Q: What does r2SCAN give for the (10-11) face of rhombohedral TiMoC2 in R-3m, #166 (outermost layer half a layer of Ti, subsurface C)?
A: The surface relaxation Δz of the outer Ti atoms (relative to the slab center, outward positive) is -0.15 angstrom.

Task: estimate the r2SCAN+rVV10 with HSE06 band edges result for N on O's site in Te3SeO8 in P-1 (site 2i at 0.24 0.97 0.43, in the growth that favours it most).
Answer: E_form at the VBM (q = +3) 0.58 eV, E_form at the VBM (q = +2) 1.59 eV, E_form at the VBM (q = 0) 3.97 eV and E_form at the VBM (q = -1) 4.83 eV

Q: What does r2SCAN+U give for the (0 0 1) face of monoclinic Sr2SnVO6 in P21/c, #14 (outermost layer Sr2O2, subsurface 2 O and, on the other side, outermost layer 2 O, subsurface SnV)?
A: The average surface energy is 1.19 J/m², the energy of occupied surface states above the valence band maximum is 0.18 eV, the energy of the lowest unoccupied surface state below the CBM is 0.26 eV and the mean surface stress (fxx + fyy)/2 (tension positive) is 1.4 N/m.

Task: estimate the r2SCAN result for a neutral Zr vacancy in Zr6Co16Ge7 in Fm-3m (Zr-rich).
Answer: E_form 4.40 eV

Task: estimate the r2SCAN result for the (0 1 0) face of orthorhombic MnCo5Al6 in Cmmm, #65 (outermost layer Co2Al2, subsurface MnCoAl2).
Answer: surface relaxation Δz of the outer Al atoms (relative to the slab center, outward positive) 0.10 angstrom

Task: estimate the HSE06 result for the H vacancy in monoclinic C7H6Cl2N4 in P21/c, #14 (site 4e at 0.23 0.15 0.2).
Answer: (0/1+) defect level above the top of the valence band 0.45 eV, (0/1+) defect level below the bottom of the conduction band 3.20 eV, (1-/0) defect level above the top of the valence band 3.47 eV and (1-/0) defect level below the bottom of the conduction band 0.18 eV

Q: What does HSE06 give for a pair made of an Y atom occupying a Hf lattice site and a W atom occupying a Hf lattice site in monoclinic ordered Hf0.5Zr0.5O2 in Pc, #7 (an ordered alloy)?
A: The pair binding energy for (W_Hf–Y_Hf)• from W_Hf•• + Y_Hf′ (positive means attraction) is 0.44 eV, the pair binding energy for (W_Hf–Y_Hf)× from W_Hf• + Y_Hf′ (positive means attraction) is 0.25 eV, the pair binding energy for (W_Hf–Y_Hf)′ from W_Hf× + Y_Hf′ (positive means attraction) is 0.01 eV and the pair binding energy for (W_Hf–Y_Hf)′′ from W_Hf′ + Y_Hf′ (positive means attraction) is -0.09 eV.

Task: estimate the r2SCAN+rVV10 with HSE06 band edges result for the H vacancy in triclinic Na2SiO2(OH)2·4H2O in P-1, #2 (site 2i at 0.28 0.92 0.44).
Answer: zero-phonon line (ZPL) for electron capture at q = 0 4.33 eV, reorganisation energy λ for electron capture by a centre of charge 0 1.50 eV, avg. phonon energy (e⁻ capture at q = 0) 142 meV, classical activation energy for non-radiative electron capture by a centre of charge 0 1.34 eV, free-to-bound emission peak (radiative electron capture, initial q = 0) 2.83 eV and PL band width W(300 K) for electron capture by the 0 state 1.09 eV

Task: estimate the r2SCAN with HSE06 band edges result for antisite Mg on the Sn sublattice in tetragonal MgSnP2 in I-42d, #122 (remark: further charges may be stable).
Answer: (2-/1-) defect level above the top of the valence band 0.73 eV and (2-/1-) defect level below the bottom of the conduction band 1.37 eV

Task: estimate the r2SCAN+rVV10 result for Ti3P2S8 in P-3m1.
Answer: monolayer WF 4.61 eV, monolayer total magnetic moment 2 μB per formula unit, monolayer thickness between outermost atomic centers 4.92 angstrom, lattice strain on going from bulk to free-standing monolayer 0.5 %, centre-to-centre layer separation in the crystal 7.06 angstrom and d_min (interlayer, atom to atom) 3.27 angstrom

Task: estimate the r2SCAN result for the (0 1 1) face of orthorhombic MgRuO4 in Pnc2, #30 (outermost layer O, subsurface Mg).
Answer: WF 6.14 eV

Task: estimate the DD-RSH-CAM result for H at an interstitial site in orthorhombic ordered Ga0.5Al0.5N in Pmc21, #26.
Answer: (1-/1+) defect level above the top of the valence band 3.60 eV and (1-/1+) defect level below the bottom of the conduction band 1.43 eV

Task: estimate the PBE0 result for a pair made of H at an interstitial site and a Ta atom occupying a Hf lattice site in ferroelectric orthorhombic HfO2.
Answer: (0/2+) defect level above the top of the valence band 4.15 eV, (1-/0) defect level above the top of the valence band 5.22 eV, (2-/1-) defect level above the top of the valence band 5.53 eV and (3-/2-) defect level above the top of the valence band 5.63 eV

Q: What does r2SCAN+rVV10 give for monoclinic Sb4O5F2 in P21/c, #14?
A: The layer exfoliation energy is 23.0 meV/Å², the exfoliation energy is 71 meV per atom and the ionization potential of the 2D sheet is 6.72 eV.

Task: estimate the r2SCAN result for the neutral Y vacancy in monoclinic Y2(CN2)3 in C2/m, #12 (Y-rich).
Answer: formation energy of the unrelaxed defect 12.69 eV

Q: What does r2SCAN give for the (0 1 0) face of orthorhombic Ba4In6O13 in Iba2, #45 (outermost layer InO, subsurface O, from the bulk band edges)?
A: The electron affinity (EA) is 4.47 eV.

Q: What does r2SCAN give for chalcopyrite CuGaS2?
A: The formation energy from the elements is -0.71 eV per atom.

Q: What does r2SCAN with HSE06 band edges give for the As vacancy in chalcopyrite MgSiAs2?
A: The unpaired-electron count n_unp at a net charge of +3 is 0.00, the unpaired-electron count n_unp at a net charge of +2 is 1, the unpaired-electron count n_unp at a net charge of +1 is 0.00, the unpaired-electron count n_unp at a net charge of 0 is 1 and the unpaired-electron count n_unp at a net charge of -1 is 0.00.

Task: estimate the r2SCAN+rVV10 with HSE06 band edges result for a Te atom occupying an I lattice site in monoclinic Tc3Se4I in P21/c, #14.
Answer: unpaired-electron count n_unp at a net charge of +1 0.00, unpaired-electron count n_unp at a net charge of 0 1 and unpaired-electron count n_unp at a net charge of -1 0.00

Q: What does r2SCAN give for the (111) surface of Sc2Ni in Fd-3m (ending in 3 Sc over Ni and, on the other side, ending in Ni over 3 Sc)?
A: The average surface energy is 1.43 J/m² and the mean surface stress (fxx + fyy)/2 (tension positive) is 1.5 N/m.

Q: What does r2SCAN give for the (1 1 0) face of monoclinic ZnRuO4 in P2/c, #13 (outermost layer 2 O, subsurface ZnRu)?
A: The tensile surface stress τ averaged over in-plane directions is -0.1 N/m.

Q: What does r2SCAN+rVV10 with HSE06 band edges give for a Sb atom occupying a Te lattice site in orthorhombic Te2SO7 in Pmn21, #31 (in the growth that favours it most) (remark: The perfect crystal gains by a distortion that a defect or a carrier set off in another calculation, so it is probably unstable at 0 K, and these numbers are for the undistorted form)?
A: The E_form at the VBM (q = +1) is -1.24 eV and the E_form at the VBM (q = -1) is 2.28 eV.

Q: What does PBE0 give for Be on Ga's site next to Hf on Ga's site in beta-Ga2O3 in C2/m?
A: The (0/1+) defect level above the top of the valence band is 1.12 eV.

Task: estimate the r2SCAN+rVV10 with HSE06 band edges result for a P atom occupying a Te lattice site in cubic ZnTe in F-43m, #216 (in the growth that favours it most).
Answer: formation energy ΔEf with the Fermi level at the center of the bandgap -0.08 eV

Q: What does r2SCAN+rVV10 give for the (0 0 1) face of tetragonal CaLa2Se4 in I-42d, #122 (outermost layer half a layer of La, subsurface 2 Se)?
A: The surface relaxation Δz of the outer La atoms (relative to the slab center, outward positive) is -0.29 angstrom.

Task: estimate the r2SCAN result for P on Ge's site next to P on Ge's site in zinc-blende SiGe in F-43m (an ordered alloy) (remark: P_Ge–P_Ge can rearrange into a lower defect).
Answer: pair binding energy for (P_Ge–P_Ge)•• from P_Ge• + P_Ge• (positive means attraction) -0.32 eV

Task: estimate the r2SCAN+rVV10 result for monoclinic MgHF3 in P21/m, #11.
Answer: monolayer thickness between outermost atomic centers 3.09 angstrom, centre-to-centre layer separation in the crystal 4.69 angstrom and d_min (interlayer, atom to atom) 2.61 angstrom

Task: estimate the HSE06 result for the (011) surface of CuMg2(PO4)2 in P-1 (ending in Mg over O, from the bulk band edges).
Answer: ionization energy 8.02 eV

Q: What does r2SCAN give for the (1 1 0) face of tetragonal YMn4Al8 in I4/mmm, #139 (outermost layer 2 Mn, subsurface 2 Al and, on the other side, outermost layer 2 Al, subsurface 2 Al and YMn2)?
A: The average surface energy is 1.76 J/m² and the mean surface stress (fxx + fyy)/2 (tension positive) is 0.7 N/m.

Task: estimate the HSE06 result for a Li atom occupying a Hg lattice site in monoclinic Ag4HgGe2S7 in Cc, #9.
Answer: (1-/0) defect level above the top of the valence band 0.09 eV and (1-/0) defect level below the bottom of the conduction band 1.53 eV

Task: estimate the DD-RSH-CAM result for a Si atom occupying a Ga lattice site in monoclinic SrGa2Ge2O8 in P21/c, #14 (site 4e at 0.07 0.69 0.05) (remark: further charges may be stable).
Answer: (1-/1+) defect level above the top of the valence band 7.06 eV and (1-/1+) defect level below the bottom of the conduction band 0.55 eV

Task: estimate the r2SCAN result for the (0 0 1) face of orthorhombic K2SbF5 in Cmcm, #63 (outermost layer 2 F, subsurface K2SbF, from the bulk band edges).
Answer: ionization energy 6.77 eV